When an O atom (bonded to 1 In, 1 Ga and 1 Zn at 1.82 to 2.16 Å) in amorphous 3:1:1 indium-gallium-zinc oxide (quenched sample no. 5, free of defects) is calculated with r²SCAN with semicore states (remark: such values missed their lab check; a learned potential made the glass; the sign means little, as η is near 1), the quadrupole coupling C_Q of ¹⁷O is 5.43 MHz. We ran HSE06 ΔSCF on r²SCAN+rVV10 geometries on a C atom (bonded to H, 2 C and Mg; C-C 1.37 to 1.48 Å, C-Mg 2.34 Å) of intact adsorbed MgCp2 on dried non-crystalline SiO₂ with strained, surface-exposed Si and free OH at an areal density of 1.4 nm⁻² (surface coverage 0.69 nm⁻²) (remark: its lab check passed, but had no case like this; one small patch, and a learned potential made the glass; the surface is metastable, as it has a lower form; partly dissociated, with a bond stretched by over 18%; at best metastable, as a reacted form is lower; less sure, as electrons probably drifted into a level that the hole pulls down) and found that its core-level C 1s binding energy (from the vacuum level of the adsorbate-free surface, calibrated to one measured line) is 290.90 eV. We ran r²SCAN molecular dynamics on a recoil event initiated on the nitrogen sublattice of Si₃N₄ (silicon nitride) (β-Si₃N₄-type, C3-axis site, 3 Si neighbours, 182-atom cell, 0 K, knock-on aimed about 3° off one bond, toward its partner, 3° from the nearest bonded-neighbour direction, 87° to the c axis, miss distance 0.1 Å to the Si atom 1.7 Å ahead) (remark: not checked against measurements; a lower window of damage may have been missed; from the kinematics of one head-on collision with a free atom) and found that its minimum Xe ion energy to give the threshold recoil (for any lasting damage) is 141 eV and its minimum electron energy to give the threshold recoil (for any lasting damage) is 252 keV. When an ordered monolayer of the sulfonic acid C12H26O3S (R-SO3H → RSO3* + H*, R = dodecyl, H* on a surface anion) on bare β-Ga2O3(010) (4.37 molecules per nm², 3 per cell) is calculated with optB88-vdW on rev-vdW-DF2 geometries (remark: this kind of calculation missed its lab check; such changes were mostly too negative), the change in work function on coating (the step in the vacuum level, with no band bending) is -1.25 eV. We ran DFT (r2SCAN) on a Ga–F defect pair (Ga_{Zr}–F_{O}) in baddeleyite (zirconia) (charge state -2, at the O site coordinated by 3 Zr at 2.05–2.16 Å) (remark: such values missed their lab check, which had only other elements) and found that its initial-state Zr 3d binding-energy shift from the perfect crystal (one atom 2.8 Å from the defect's centre) is -0.22 eV, its initial-state Zr 3d binding-energy shift from the perfect crystal (one atom 3.1 Å from the defect's centre) is -0.15 eV, its initial-state Zr 3d binding-energy shift from the perfect crystal (one atom 3.3 Å from the defect's centre) is -0.55 eV, its initial-state Zr 3d binding-energy shift from the perfect crystal (one atom 3.5 Å from the defect's centre) is -0.59 eV and its initial-state Zr 3d binding-energy shift from the perfect crystal (one atom 4.0 Å from the defect's centre) is -0.50 eV. We ran DFT (r2SCAN) on an O atom (of a hydroxyl; neighbours Zn at 2.01 Å (which has 4 O), In at 2.08 Å (5 O), Zn at 2.30 Å (5 O); H at 1.000 Å; 1.0 Å from the defect) at interstitial H (charge -1; as a hydroxyl; nearest metals Zn at 2.5 Å, Zn at 2.6 Å, In at 2.7 Å, In at 2.7 Å and In at 2.8 Å) in amorphous In-Zn oxide (In:Zn = 5:1) (remark: not checked against measurements; a learned potential made the glass; it may ionize in a larger cell; metals trap two of the electrons, and in HSE06 such forms are almost never as stable as charge +1; without the cell's charged background, about 0.2 eV higher per unit of positive charge; with the core hole its sign may differ) and found that its initial-state O 1s binding-energy shift (relative to its element's mean in the defect-free film) is -0.17 eV and its initial-state O 1s binding-energy shift (relative to the same atom without the defect) is 0.02 eV. When the gas-phase ligand metathesis Ti(N(CH₃)₂)4 + BCl₃ ⟶ Ti(N(CH₃)₂)3Cl + BCl₂N(CH₃)₂ is calculated with r²SCAN-D4//ωB97X-D3(BJ) (remark: not checked against measurements), the activation enthalpy at 298 K (from separated reactants, singlet path) is -112.5 kJ/mol. When an O atom (bonded to 4 Zn; 3.08 Å from the defect) at an O vacancy with one H 2.6 Å away (charge -1; as H on metal; the missing O was bonded to 1 Ga and 2 Zn; the metals nearest to the vacant site are Zn at 1.4 Å, Zn at 1.5 Å, Zn at 1.8 Å, Ga at 2.5 Å and Zn at 2.9 Å) in a-GaZnO (Ga:Zn = 1:5) is calculated with HSE06 on r²SCAN geometries (remark: such values missed their lab check; a learned potential made the glass; it may ionize in a larger cell; metals trap two of the electrons, and in HSE06 such forms are almost never as stable as charge +1), the quadrupole coupling C_Q of ¹⁷O is -1.77 MHz. We ran r²SCAN+rVV10 on r²SCAN geometries on an interstitial Y in phosphosilicate glass, one P to every eight Si (net charge 0, mean of per-cell minimum-energy sites) (remark: not checked against measurements; the glass is a bond-switching model) and found that its solution energy (against bulk Y) is -2.36 eV and its solution energy (against a free Y atom) is -6.69 eV. We ran RPBE//rev-vdW-DF2 on the reaction Ru(PF3)2* → Ru(PF3)* + PF3* on Ru/Si-terminated CsCl-type RuSi(110) precovered with 6.2 P per nm² (supercell area of 0.97 nm²) (remark: the surface itself rearranges; the layer rearranges into a higher form than its reference, and a lower one may exist; the clean surface was searched harder than the layer; the clean surface's value is doubtful) and found that its energy of the transition state less that on the clean surface, both relative to the gas is -0.38 eV. When an ordered monolayer of the phosphonic acid C6H6F9O3P (R-PO(OH)2 → RPO3H* + H*, R = 1H,1H,2H,2H-perfluorohexyl, H* on a surface anion) on uncoated wurtzite-phase ZnO (101̄0) (areal density 2.98 nm⁻², 1-molecule supercell) is calculated with optB88-vdW on rev-vdW-DF2 geometries (remark: not checked against measurements), the reaction energy per molecule (from the uncoated surface and the gas, negative if favourable) is -4.15 eV. We ran transition-state theory on rev-vdW-DF2//r²SCAN+rVV10 on the reaction Si3H8(g) → Si3H7* + H* (dissociative adsorption; Si3H7 goes to the Ge rest atom and H to the Ge adatom) at an adatom and the nearest rest atom (bare Ge and bare Ge) on bare Ge(111)-(2×2) surface with adatoms (1.66 nm² supercell) (remark: r2SCAN+rVV10 missed its lab check on barriers) and found that its log10 of the rate constant of crossing the barrier in s⁻¹ (from the adsorbed state, 300 °C) is 5.1, its log10 of the rate constant of crossing the barrier in s⁻¹ (from the adsorbed state, 400 °C) is 5.9 and its log10 of the rate constant of crossing the barrier in s⁻¹ (from the adsorbed state, 500 °C) is 6.5. When Al(N(CH3)2)3Cl adsorbed on Al-terminated Ni2Al3(10-11) is calculated with rev-vdW-DF2 (remark: this method missed its lab check), the formation energy (against Al(s), CH4(g), NH3(g), HCl(g) and H2(g)) is 0.10 eV. We ran TASK on near-interfacial O_i defect in an a-HfO₂/a-Al₂O₃ stack (d = 5.1 Å from interface 2 into a-Al₂O₃, bonding: 2 O (q = +2), 3 Al (q = -2)) (remark: one site in one model; a metastable level in HSE06; the glass itself may hold the carrier; its depth differs with its charge; the same calculation in HSE06 missed its lab check) and found that its transition level above valence band of amorphous HfO2 (+2/+1) is 0.40 eV. We ran DFT (r2SCAN) on GaN (P63mc) with Zr on 1.39% of the Ga sites (6.1×10²⁰ cm⁻³) (periodic array of neutral dopants, at the undoped r2SCAN lattice, no spin-orbit coupling) (remark: not checked against measurements) and found that its shift of the valence band edge on doping (aligned at the host's cores) is -0.046 eV, its spectral weight kept by the valence band edge is 97 %, its share of the valence band edge on Zr is 0.1 %, its shift of the conduction band edge on doping (aligned at the host's cores) is -0.006 eV, its spectral weight kept by the conduction band edge is 98 % and its share of the conduction band edge on Zr is 0.3 %. When the seventh transition state in the aqueous cleavage of the Si-O bond of Si(NH2)2(OH)-OSiH3 (a cluster model of silicon oxynitride) by HF with HCl (3 further explicit waters, etchant at 1 mol/L, its parts already together, associative path; at this point: Si-O breaks) is calculated with ωB97M-V/SMD//B3LYP-D4, the Si-O Wiberg bond order (bond to the leaving group) is 0.18, the intrinsic atomic orbital charge on the central Si is 1.86 e and the intrinsic atomic orbital charge on the leaving O is -0.88 e. When gaseous LuI2 (name: lutetium diiodide) is calculated with G0W0@ωB97X-D3(BJ)//ωB97X-D3(BJ) (remark: not checked against measurements), the binding energy of occupied level 1 (counted from the highest, with levels of like energy grouped) is 7.2 eV, the binding energy of occupied level 2 (counted from the highest, with levels of like energy grouped) is 10.0 eV, the binding energy of occupied level 3 (counted from the highest, with levels of like energy grouped) is 10.0 eV, the binding energy of occupied level 4 (counted from the highest, with levels of like energy grouped) is 10.4 eV, the binding energy of occupied level 5 (counted from the highest, with levels of like energy grouped) is 11.4 eV and the binding energy of occupied level 6 (counted from the highest, with levels of like energy grouped) is 17.2 eV. When the dissociation of adsorbed Co(CO)₃(NO) into adsorbed Co(CO)₂(NO) and CO on the Co/Si-terminated CoSi(100) surface already bearing 3.4 CO per nm² (supercell area of 1.17 nm²) is calculated with r²SCAN+rVV10//rev-vdW-DF2 (remark: the same calculation in rev-vdW-DF2 missed its lab check on clean surfaces' barriers; an adsorbed state may be short-lived; it may split as it lands; no saddle, as the path falls straight to the products; the slab's lower magnetic state isn't used; further bonds break past the saddle), the energy of the proposed path's top above the adsorbed reactant is 0.00 eV. We ran r²SCAN+rVV10 on a Si atom (in C4H12NSi; bonded to N and 2 C, and to 2 Ta of the surface) of reacted SiMe3(NMe2) (split into C4H12NSi (on Ta), CH2 (on Ta) and H (on Ta)) on bare θ-TaN(0001), ending in Ta (coverage 1.12 per nm²) (remark: the surface is metastable, as it has a lower form; other products may be lower) and found that its bond length Si-N is 1.84 Å, its shortest bond length Si-C is 1.90 Å, its longest bond length Si-C is 1.91 Å, its bond length Si-Ta (to the surface) is 2.69 Å and its height above the adsorbate-free surface's top heavy atom is 2.1 Å. We ran rev-vdW-DF2//r²SCAN+rVV10 on InMe3 adsorbed on fluorinated α-Al2O3(0001), with 5.1 terminal F and 5.1 bridging F per nm² (coverage 0.73 per nm², reacted: split into InC2H6 (on F) and CH3 (on Al), 1 In-C bond opened) (remark: not checked against measurements; other products may be lower) and found that its reactive adsorption energy from the gas (negative if exothermic) is -1.94 eV. We ran r²SCAN+rVV10 on a W atom occupying a Bi lattice site in rhombohedral bismuth telluride in R3̄m and found that its distance from the W atom to its nearest neighbour, Te (charge 0) is 2.81 Å and its displacement of the W atom from the lattice site (charge 0) is 0.23 Å. When an ordered monolayer of the alkyne C14H26 (R-C≡CH → RCC* + ½ H2, R = dodecyl) on Ta(110) (clean surface) is calculated with optB88-vdW on rev-vdW-DF2 geometries (remark: this kind of calculation missed its lab check), the packing density with the lowest energy per molecule (out of 3.72, 4.35 and 5.21) is 3.72 molecules/nm². When Si on Y's site next to a vacancy of O in cubic Y2O3 in Ia-3 (charge 0, spin 1/2, on the Y site with 6 O at a mean 2.28 Å, about C1 symmetry, nucleus: Si with 2 O at 1.68 to 1.69 Å, part of the defect and with the most spin) is calculated with hybrid DFT (HSE06) (remark: this charge is never the stable one; the isotropic part lacks core polarization), the principal ²⁹Si hyperfine value (smallest in size) is -65.3 MHz, the principal ²⁹Si hyperfine value (middle in size) is 71.6 MHz and the principal ²⁹Si hyperfine value (largest in size) is 81.0 MHz. We ran DFT (r2SCAN) on C on O's site next to Si on Hf's site in HfZrO4 in Pc (polar orthorhombic phase, Hf and Zr in alternate (001) planes, charge -2, at a 4-fold site of O, C1 symmetry, local vibrational mode: the 2nd highest of 3) (remark: its lab check passed, but had no case like this; the structure may be metastable in r2SCAN) and found that its harmonic wavenumber is 841 cm-1 and its harmonic wavenumber (³⁰Si in place of ²⁸Si at the defect's Si) is 836 cm-1.